compound, system, functional, C_Q(⁷⁵As) [MHz], net spin within the atom's Voronoi cell [electrons]
ZB GaAs, "gallium-site phosphorus, charge +1, spin 1/2, about C3v symmetry, nucleus: As with 4 Ga at 2.45 to 2.47 Å, 4.0 Å from the atom with the most spin, mean of 3 alike", r2SCAN on HSE06 geometries, 13.8, 0.007